Si-rich a-SiN:H with 13 at.% H (Si52N56H16 model), reaction Si-Si + HCl → Si-Cl + H-Si of one molecule with one Si-Si bond, at one representative 2.44 Å bond, attacked Si coordinated to 3 N and 1 Si, leaving Si coordinated to 3 N and 1 Si at 90°, 114° and 119° to that bond
functional: PBE0-D3(BJ) on r2SCAN+rVV10 geometries
remark: not checked against measurements; the glass is a bond-switching model
energy of the pre-reaction complex relative to the gas-phase molecule and the bare glass: 3.49 eV

clean α-Al2O3(0001) surface, C atom (bonded to H and C, and to O of the surface) of intact adsorbed C2H2, surface concentration Γ = 0.73 nm⁻²
functional: r2SCAN on r2SCAN+rVV10 geometries
Bader effective charge of carbon in the ground state: 0.00 e
final-state partial charge on C from Bader analysis, including the charge of the core hole: -0.71 e
screening electrons gained by the adsorbate with the core hole (Bader count, which overstates charge transfer): 0.60

amorphous HfO2 with 6.7 OH per nm², band of the bend of OH bonded to two Hf (the highest in wavenumber of 4 such; one mode per cell) at the reacting site after the step O-H* + HfCl4 → O-HfCl3* + HCl, 1.2 nm² cell
functional: PBEsol
remark: not checked against measurements; one small patch, and a learned potential made the glass; the product may have lower forms
IR intensity per cell from the dynamic dipole normal to the surface: 12 km/mol

B–O bond-breaking reaction between the borosilicate glass model cluster [BF3-OSiH3]⁻ and OH⁻ in aqueous medium, adduct-free direct pathway, 1 M etchant, 3 added explicit waters
functional: ωB97M-V/C-PCM//B3LYP-D4
remark: this method missed its lab check; continuum solvation is poor at so high a charge
ΔG of the reactant complex vs. separated reactants (25 °C): 36.8 kJ mol⁻¹
G_rel(TS) referenced to separated reactants, B-O bond making, B-O bond breaking plus H transfer, 25 °C: 201.7 kJ mol⁻¹
relative free energy of the product complex (PC) at 25 °C, with the sum of the isolated reactants set to zero: 4.4 kJ mol⁻¹

Zn4SeS3 (P-43m, no. 215), N_i, ordered alloy
functional: DD-RSH-CAM
remark: a lower state may be missing; a charge may not be stable; this method missed its lab check
ε(1-/3-) − E_v: 3.59 eV
E_c − ε(1-/3-): 0.12 eV

amorphous In-Ga-Zn-O (In:Ga:Zn = 1:2:1), In atom (with a share of the trapped electrons; neighbours O at 2.13, 2.19, 2.23, 2.30 and 2.47 Å; nearest metal Zn at 2.66 Å; 2.08 Å from the defect) at an O vacancy (charge 0; the missing O was bonded to 2 In, 1 Ga and 1 Zn; nearest metals Zn at 1.7 Å, In at 2.1 Å, In at 2.1 Å, Ga at 2.5 Å and In at 3.3 Å)
functional: LAK on r2SCAN geometries
remark: such values missed their lab check, which had only other elements; a learned potential made the glass
¹¹⁵In C_Q: -93 MHz
electric-field-gradient (EFG) asymmetry η: 0.50

gaseous S(NHMe)(NEtMe), name: (ethylmethylamido)(methylamido)sulfur
functional: ωB97M-V//ωB97X-D3(BJ)
remark: not checked against measurements
vertical ionization energy: 8.37 eV
adiabatic ionization energy: 7.23 eV

MgO, Ti_Mg-H_i complex, charge state +1, C_3v symmetry
functional: RPBE at r2SCAN's lattice
length of the defect's H-Ti bond: 1.567 Å

θ-TaN(0001), with a full layer of NH in the places of the next N, band of the symmetric Ta-N stretch of NH bonded to three Ta (mixed with the skeletal bend at NH bonded to three Ta; 11 modes per cell), 0.9 nm² cell
functional: r2SCAN+rVV10
remark: an idealized termination
average length of the stretching bonds: 2.094 Å
Cartesian IFC between the bonded atoms in the bond direction: 8.3 eV/Å²

Re (P63/mmc, no. 194), Na diffusing by the vacancy mechanism, on the Re sublattice, in a pair with one Re vacancy
functional: RPBE on r2SCAN geometries
remark: the same calculation in r2SCAN missed its lab check on differences between solutes
activation energy for diffusion including vacancy formation, thermal equilibrium vacancies: 4.18 eV
activation energy of diffusion at a fixed vacancy concentration: 1.05 eV

gaseous TiBr4, name: titanium tetrabromide
functional: binary-encounter-Bethe (BEB) theory on G0W0 levels//ωB97X-D3(BJ)
remark: not checked against measurements
total ionisation cross section σ_ion for 100 eV electrons: 18.8 Å²
total ionisation cross section σ_ion for 200 eV electrons: 14.2 Å²
total ionisation cross section σ_ion for 500 eV electrons: 8.04 Å²
total ionisation cross section σ_ion for 1000 eV electrons: 4.80 Å²

In-doped anatase TiO2 with 1 In on the Ti sublattice and 1 Li at interstitial sites per 16 f.u., lowest-energy configuration found, zero stress, space group P1, axes of the ideal anatase cell with a ≤ b
functional: PBEsol
remark: not checked against measurements; functionals give different space groups; includes local shifts around the defects
mean polar off-centring of titanium along the a axis: 0.008 Å
b component of the average Ti polar displacement: 0.006 Å
mean Ti polar displacement along the c axis: 0.001 Å